Within DFT-r2SCAN, orthorhombic HfNiPdPt [No. 47] is found to have a reflectance (450 nm) of 61 %, a reflectance (550 nm) of 60 %, a reflectance (633 nm) of 61 % and a reflectance (650 nm) of 62 %.
Within DFT-r2SCAN, orthorhombic Hf2PdZn3 [No. 69] is found to have a reflectance (450 nm) of 50 %, a reflectance (550 nm) of 57 %, a reflectance (633 nm) of 59 % and a reflectance (650 nm) of 58 %.
Ba2AuGe3 [P-6m2] was studied in DFT-r2SCAN, where its reflectance (450 nm) equals 37 %, its reflectance (550 nm) equals 50 %, its reflectance (633 nm) equals 53 % and its reflectance (650 nm) equals 52 %.
tetragonal FeIr4CuGa2 [No. 123] was studied in DFT-r2SCAN, where its reflectance (450 nm) equals 52 %, its reflectance (550 nm) equals 53 %, its reflectance (633 nm) equals 51 % and its reflectance (650 nm) equals 51 %.
orthorhombic TiIrZn [No. 63] was studied in DFT-r2SCAN, where its reflectance (450 nm) equals 49 %, its reflectance (550 nm) equals 47 %, its reflectance (633 nm) equals 47 % and its reflectance (650 nm) equals 47 %.
La2Pt4GeSb3 [P-4m2] was studied in DFT-r2SCAN, where its reflectance (450 nm) equals 46 %, its reflectance (550 nm) equals 49 %, its reflectance (633 nm) equals 46 % and its reflectance (650 nm) equals 46 %.
Within DFT-r2SCAN, La2Ni2Ge3 [Cmcm] is found to have a reflectance (450 nm) of 47 %, a reflectance (550 nm) of 47 %, a reflectance (633 nm) of 50 % and a reflectance (650 nm) of 50 %.
Within DFT-r2SCAN, tetragonal Y2CuAl [No. 123] is found to have a reflectance (450 nm) of 51 %, a reflectance (550 nm) of 53 %, a reflectance (633 nm) of 54 % and a reflectance (650 nm) of 54 %.